Computed values

ZnMgO2 (space group Pmc21, #26), Br-on-O substitution, ordered alloy, Wyckoff position 2a, neighbors: 2 Mg + 2 Zn, mean distance 1.98 Å; DD-RSH-CAM; d_min(Br–Zn), q = +1: 2.45 Å; off-center displacement of Br (charge state +1): 0.13 Å